[r2SCAN] YTiGe [I4/mmm]: Y magnetic moment = 0.23 μB, Ti magnetic moment = 0.99 μB, Ge magnetic moment = -0.08 μB
[r2SCAN+rVV10] K2LaBiTe4 (potassium lanthanum bismuth telluride) [P2/m, #10]: mean K Bader volume = 22.7 Å^3, mean La Bader volume = 23.7 Å^3, mean Bi Bader volume = 27.0 Å^3, mean Te Bader volume = 50.9 Å^3
[r2SCAN] Sr2Rh3ZnSb4 (strontium rhodium zinc antimonide) [P-4m2, #115]: bare intraband plasma frequency ħω_p = 4.18 eV, lowest of the three principal unscreened plasma energies = 2.58 eV, energy of the lowest-lying plasmon = 14.30 eV, −ε_1/ε_2 at 633 nm = 0.32, solar absorptance at zero transmittance = 45 %, visible light transmittance of a 10 nm film = 45 %
[r2SCAN] Sr4CaNb3O12 (strontium calcium niobium oxide) [Im-3m, #229]: σ_abs/V for a small spherical nanoparticle in water at λ = 400–700 nm = 0.65 μm²/μm³, σ_abs/V for a small spherical nanoparticle in water at λ = 700–1350 nm = 2.6 μm²/μm³
[HSE06] TlBa2LaO5 (thallium barium lanthanum oxide) [Cmc21, #36]: calculated bandgap energy = 2.3 eV
[r2SCAN] Ni2Pt8Ge (nickel platinum germanide) [C2/m, #12]: Ni 3d contribution to N(E_F) in states per eV per Ni atom = 0.75, Pt 5d contribution to N(E_F) in states per eV per Pt atom = 0.72, Ge 4s contribution to N(E_F) in states per eV per Ge atom = 0.072, Ge 4p contribution to N(E_F) in states per eV per Ge atom = 0.22
[GW (G0W0 from r2SCAN)] Li2Sr6Cr2ON8 [P-1]: calculated bandgap energy = 3.1 eV
[r2SCAN] Hf8In [I4/mmm]: interband part of Im ε(ω) at a photon energy of 0.5 eV = 71, interband part of Im ε(ω) at a photon energy of 0.75 eV = 64, interband part of Im ε(ω) at a photon energy of 1 eV = 44, interband part of Im ε(ω) at a photon energy of 1.25 eV = 38, interband part of Im ε(ω) at a photon energy of 1.5 eV = 30, interband part of Im ε(ω) at a photon energy of 2 eV = 19